Task: estimate the r²SCAN+D3(BJ) result for In₄GaN₄Sb in R3m, rhombohedral (remark: doubtful).
Answer: density of states within about 0.2 eV of the Fermi level 0.113 states/eV per atom

Task: estimate the LDA result for CsClF2 in R-3m (remark: doubtful).
Answer: hole mass (harmonic mean over directions) 4.102 m_e

Q: What does LDA give for Tl₂PdO₂ in Cmc2₁, orthorhombic (remark: doubtful: it includes the strain energy of another functional's geometry)?
A: The energy of formation is -0.67 eV per atom.

Q: What does PBEsol give for CsZnSb in P6₃/mmc, hexagonal?
A: The elastic constant C13 is 7.73 GPa, the elastic constant C33 is 39.26 GPa, the elastic constant C44 is 11.99 GPa, the Poisson's ratio (Hill average) is 0.227, the longitudinal speed of sound in a polycrystal is 3.182 km/s and the transverse speed of sound in a polycrystal is 1.891 km/s.

Task: estimate the r2SCAN result for Mn3ReGa4Si4 in I4mm.
Answer: density 8.192 g/cm³, mean distance to the nearest neighbour 2.475 Å, lattice constant a 4.355 Å, lattice constant c 15.86 Å, mean distance from Re to its 14 nearest neighbours 2.725 Å and mean distance from Mn to its 14 nearest neighbours 2.705 Å

Task: estimate the PBEsol result for YAuF₆ in R3̄, rhombohedral (remark: doubtful).
Answer: density of states within about 0.2 eV of the Fermi level 0.903 states/eV per atom

Q: What does HSE06 give for BaAuZn₂Sn in I4mm, tetragonal?
A: The calculated band gap is 0.00 eV.

Q: What does DD-RSH-CAM give for NaCa₂PO in P4/mmm, tetragonal?
A: The calculated smallest direct gap is 2.049 eV.

Q: What does HISS give for Bi2N in R-3m?
A: The density of states within about 0.2 eV of the Fermi level is 0.415 states/eV per atom.

Q: What does PBEsol give for In₃SbSe₂ in I4/mmm, tetragonal?
A: The lowest optical phonon at the zone centre (negative if imaginary) is 28.81 cm⁻¹.

Q: What does HSE06 give for CaMgZn₂Al₂ in P3̄m1, trigonal (same cell size and shape as BaMgZn₂Al₂)?
A: The density of states within about 0.2 eV of the Fermi level is 0.371 states/eV per atom.

Q: What does AM05 give for LaSr4 in R-3m?
A: The lowest optical phonon at the zone centre (negative if imaginary) is 67.74 cm⁻¹.

Q: What does r2SCAN give for HfNi₄Al₃ in P4/mmm, tetragonal?
A: The resistivity from phonons at 300 K (in the basal plane) is 20.45 μΩ cm, the resistivity from phonons at 300 K (along c) is 22.27 μΩ cm, the electron-phonon coupling constant λ is 0.419 and the electrons' mean free path at 300 K is 5.697 nm.

Q: What does HSE06 give for Mg₂Si (magnesium silicide) in Fm3̄m, cubic ((110)-plane biaxial strain: +3%)?
A: The calculated band gap is 0.39 eV.
As measured, unstrained Mg2Si (cubic, Fm-3m) has a band gap of 0.77 eV.

Q: What does r2SCAN give for fcc copper (uniaxial strain ∥ [001]: +2%)?
A: The density is 9.198 g/cm³, the mean distance to the nearest neighbour is 2.508 Å, the shortest distance from Cu to its first shell of neighbours is 2.508 Å, the longest distance from Cu to its first shell of neighbours is 2.544 Å and the mean transverse strain is -0.806 %.
Measurements on unstrained Cu (fcc, Fm-3m) find a density of 8.9 g/cm³.

Q: What does r2SCAN give for Bi₂AsS in R3̄m, rhombohedral?
A: The density of states within about 0.2 eV of the Fermi level is 0.478 states/eV per atom, the mean Fermi velocity is 8.792 10⁵ m/s, the elastic constant C11 is 85.58 GPa, the elastic constant C12 is 50.08 GPa, the elastic constant C13 is 58.99 GPa and the elastic constant C33 is 112.2 GPa.